Calculated properties

m-ZrO2(101) surface (P21/c phase), with water at a chemical potential of -1.5 eV from a free molecule's energy at 0 K, lowest termination found / r2SCAN+rVV10 (remark: this method missed its lab check) / surface energy 1.59 J/m²
CH3OH(ad) → CH2OH(ad) + H(ad) on EtCp/Mo(110) (EtCp precoverage 2.3 × 10¹⁴ cm⁻²), 1.75 nm² cell / optB88-vdW//rev-vdW-DF2 (remark: not checked against measurements) / reaction energy (each species adsorbed separately) -0.46 eV
CoSi2 (#225), cleavage fracture on a (111) plane decorated with Ge_Si substitutional defects, fluorite-type structure, 2.05 Ge per nm² or 1 per 4 primitive cells of the plane, neutral cell, cut between atomic planes 1.53 Å apart, with Si outermost on both sides / r2SCAN (remark: not checked against measurements) / change in the relaxed work of separation per Ge atom (its segregation energy from the crystal to the new surface, negative if it embrittles) -0.71 eV / relative change in the relaxed work of separation (from the pure crystal's) -6.9 % / relaxed work of separation (both faces together) 3.13 J/m²
α-cristobalite SiO2(101) with 4.9 single silanols per nm², band of the O-H stretch of weakly hydrogen-bonded OH bonded to Si (the lower in wavenumber of 2 such; one mode per cell) at the reacting site before the step O-H* + InMe3 → O-InMe2* + CH4, 1.6 nm² cell / PBEsol / mean length of the stretching bonds 0.984 Å
reaction of Pt(CH3O)2F4 with CH3OH to form Pt(CH3O)3F3 and HF in the gas phase / r2SCAN-D4//ωB97X-D3(BJ) (remark: the same calculation in ωB97M-V missed its lab check on activation energies; strong spin-orbit coupling is left out) / activation enthalpy at 298 K (from separated reactants, triplet path) 77.4 kJ/mol
BP (F-43m) with Ge on 6.25% of the P sites (2.7×10²¹ cm⁻³), periodic array of neutral dopants, at the undoped r2SCAN lattice, no spin-orbit coupling / TASK on r2SCAN geometries (remark: the same calculation in HSE06 missed its lab check) / calculated change in the band gap on doping (between the host-like band edges) -0.167 eV
reaction Si3H8* → SiH3SiHSiH3* + H* on Ni-terminated δ-Ni2Si(100) (axes b < a < c) precovered with 2.9 PF3 per nm², 1.05 nm² cell / rev-vdW-DF2 (remark: not checked against measurements; the layer rearranges into a higher form than its reference, and a lower one may exist; an adsorbate has partly split; it may split as it lands) / reaction energy (each species adsorbed separately) -0.39 eV
C diffusion along the Σ5 (210)[001] symmetric tilt grain boundary in fcc Ag / PBEsol (remark: the same calculation in r2SCAN missed its lab check) / activation energy including any defect formation (along [001]) 0.33 eV / activation energy including any defect formation (along [1-20]) 0.48 eV / activation energy in the easiest direction minus the bulk's -0.60 eV / activation energy in the easiest direction minus the bulk's, plus the segregation energy -1.04 eV
bare monoclinic HfO2(-111), ordered monolayer of the carboxylic acid C8H8O2 (R-COOH → RCOO* + H*, R = benzyl, H* on a surface anion), 4.58 molecules per nm², 2 per cell / optB88-vdW on rev-vdW-DF2 geometries (remark: this kind of calculation missed its lab check; such changes were mostly too negative) / change in work function on coating (the step in the vacuum level, with no band bending) -0.91 eV
gaseous GaMe(iPr), name: isopropyl(methyl)gallium / binary-encounter-Bethe (BEB) theory on Hartree-Fock orbitals with an ωB97M-V threshold (remark: this method missed its lab check) / peak total electron-impact ionization cross section 14.7 Å²
pristine TiN(100), C atom (bonded to O and S, and to N of the surface) of intact adsorbed COS, coverage 0.86 per nm² / r2SCAN ΔSCF on r2SCAN+rVV10 geometries (remark: its lab check passed, but had no case like this) / core-level C 1s binding energy (from the Fermi level, calibrated to one measured line) 286.93 eV
cubic BAs, W(i) defect, neutral, 1e20 defects/cm³ / r2SCAN + T-matrix and Boltzmann transport (remark: this method missed its lab check; rough, as a distortion around the defect is nearly unstable) / lattice thermal conductivity at 300 K (with only the defect's force-constant change, as if it had no mass) 89.6 W/(m K)
CuAl2 (I4/mcm), Os on Al's site / optB86b-vdW on r2SCAN geometries (remark: not checked against measurements) / solution energy (against bulk Os and bulk Al) 0.84 eV
Cu substituted on the Al sublattice at the Al-terminated θ-CuAl2(001) ‖ TiN(001) coincidence interface, one antisite atom per 0.72 nm², matched at 1:4 surface cells, rotated by 0°, TiN strained by 0.3% and 0.3% / PBEsol (remark: the same calculation in r2SCAN missed its lab check; an idealized interface, with no sites tried inside the TiN) / Rice-Wang change in the work of separation per antisite atom (negative if embrittling) (antisite atom on the TiN fracture surface) 2.76 eV
a-InZnO (In:Zn = 1:2), Zn atom (bonded to 4 O; to 5 O without the defect; 2.35 Å from the defect) at an O vacancy (charge +2; the missing O was bonded to 4 Zn; nearest metals Zn at 2.0 Å, Zn at 2.4 Å, Zn at 2.8 Å, Zn at 2.8 Å and Zn at 3.1 Å) / r2SCAN (remark: such values missed their lab check; a learned potential made the glass; includes a lasting rearrangement of the glass) / quadrupole coupling C_Q of ⁶⁷Zn 14.9 MHz / field-gradient asymmetry η 0.59
InGaZnO4, recoiling O atom, layered, Ga/Zn-ordered structure, axes b < a < c, bonded to 2 Ga and 2 Zn, 182-atom cell at 0 K, kicked along [1 -0.3 -0.75], 42° from pointing at a bonded neighbour, on a line that passes 0.3 Å from the O atom 2.6 Å ahead, one trajectory after a recoil of 24.8 eV / r2SCAN molecular dynamics (remark: may be off, as a trajectory didn't conserve energy well; may depend on the k-points and the cell's size) / potential energy over the perfect crystal's (at 28.01 fs) 12.78 eV / potential energy over the perfect crystal's (at 42.02 fs) 13.16 eV / potential energy over the perfect crystal's (at 62.42 fs) 15.99 eV / potential energy over the perfect crystal's (at 93.19 fs) 15.92 eV / potential energy over the perfect crystal's (at 138.79 fs) 16.39 eV / potential energy over the perfect crystal's (at 209.22 fs) 13.47 eV
β-phase Si3N4(0001) at coverages of 6.0 NH2 nm⁻² and 6.0 NH nm⁻², reaction N-GaEt2* + NH3 + NH3 → N-GaEt(NH2)* + C2H6 + NH3 (co-reactant's ligand exchange; following N-H* + GaEt3 → N-GaEt2* + C2H6; the grafted Ga is bonded to one N and one NH2 of the surface), 1.50 nm² cell / r2SCAN+rVV10 / H-N distance at the transition state (a bond that the reaction forms) 1.02 Å / H-C distance at the transition state (a bond that the reaction forms) 1.40 Å / Ga-N distance at the transition state (a bond that the reaction forms) 1.89 Å / N-H distance at the transition state (a bond that the reaction breaks, shorter of two) 1.35 Å / N-H distance at the transition state (a bond that the reaction breaks, longer of two) 2.24 Å / Ga-C distance at the transition state (a bond that the reaction breaks) 2.23 Å
(110)-oriented aluminum with 8.9 × 10¹⁴ fluorine atoms/cm² added to its bare surface, recoil ejection of AlF from the surface, kick along the outward normal to the group AlF as a whole with ligands that it shared with its neighbours, which has 7 Al-Al and 1 F-Al bonds to the surface and whose Al lies 4.31 Å below the highest atom, 0.90 nm² cell at 0 K / r2SCAN+rVV10 on r2SCAN geometries (remark: the same calculation in r2SCAN missed its lab check on differences between elements' cohesive energies) / frozen-atom removal energy (to take neutral AlF far away with every atom frozen) 4.77 eV
cyclo[C(CH3)(SiI2)CHCHCHCH]* → cyclo[C(CH3)(SiI)CHCHCHCH]* + I* on the Sc/Si-terminated ScSi(010) surface (axes c < a < b) / optB88-vdW//rev-vdW-DF2 (remark: not checked against measurements; a pose with a barely broken bond is lower) / reaction energy (each species adsorbed separately) -0.59 eV
pristine InP(110), O atom (bonded to Ru, and to P of the surface; one of 2 alike) of intact adsorbed RuO4, coverage 0.68 per nm² / PBEsol ΔSCF on r2SCAN+rVV10 geometries (remark: not checked against measurements; partly dissociated, with a bond stretched by over 18%; at best metastable, as a reacted form is lower) / core-level O 1s binding-energy shift (relative to O bonded to Ru in gaseous RuO4) -4.24 eV
Pd(111) (clean surface), N atom (in C2H6N; bonded to 2 C, and to 2 Pd of the surface) of the adsorbed product of the step Ti(NMe2)4 → Ti(NMe2)3* + NMe2*, coverage 0.95 per nm² / RPBE ΔSCF on r2SCAN+rVV10 geometries (remark: its lab check passed, but had no case like this; the product may have lower forms) / core-level N 1s binding energy (from the Fermi level, calibrated to one measured line) 397.92 eV
second transition state in the aqueous oxidation of the Si-H bond of Si(SiH3)3-H (a cluster model of silicon) by H2O2, 4 further explicit waters, etchant at 1 mol/L, multistep oxidation; at this point: H-O forms, Si-H breaks and O-O breaks / ωB97M-V/SMD//B3LYP-D4 / Si-H Wiberg bond order (bond to the leaving group) 0.70 / intrinsic atomic orbital charge on the central Si 0.32 e / intrinsic atomic orbital charge on the leaving H -0.10 e
MgCp2 adsorbed on fluorinated anatase TiO2(101), with 5.2 terminal F and 5.2 bridging F per nm², coverage 0.86 per nm², intact / RPBE-D3//r2SCAN+rVV10 (remark: not checked against measurements; its spin isn't that in which it was relaxed; partly dissociated, with a bond stretched by over 18%; the gap nearly closes, so it's sensitive to the cell and method) / adsorption energy (negative if bound) -1.29 eV
hafnon (HfSiO4), (Si(Hf) + Va(O)) complex, charge +2, atom: Si with 6 O at 1.82 to 1.89 Å and 1 Si at 2.66 Å, part of the defect / r2SCAN / Bader charge of Si (ground state) 3.23 e / change in the Bader charge of Si (from the perfect crystal) 0.04 e